First-principles data

r²SCAN+rVV10 run on clean Ru(0001), reaction CoCp2 → C10H9Co* + H* (by C-H scission; CoCp2 = bis(cyclopentadienyl)cobalt) at a full inhibitor layer of aniline (bound by aniline → C6H6N* + ½ H2; 1.9 per nm²), less one molecule per cell,, slab cell with a surface area of 1.57 nm² finished: Bader charge on the reacting Ru atom in the transition state = 0.05 e, Bader charge on the reacting C atom in the transition state = -0.28 e, Bader charge on the reacting H atom in the transition state = -0.01 e